First-principles data

| Formula | Space group | Case | Theory | Remark | Result |
|---|---|---|---|---|---|
| CaGa₂Al | Pnma | (001) slab, 5.6-Å-thick slab | PBEsol | - | WF 3.82 eV |
| Sr₃SiCl₂ | Immm | - | HSE06 | - | computed lowest direct band-gap energy E_dir 0.673 eV |
| Pd₂NiTe₂ | Ibam | (010) slab, 11.3-Å-thick slab | HSE06 | doubtful: it includes the strain energy of another functional's geometry | surface energy γ 0.16 J m-2 |
| CaCu₂GeSe₄ | I4̄2m | (100) slab, 6.1-Å-thick slab | LDA | - | computed lowest direct band-gap energy E_dir 1.040 eV |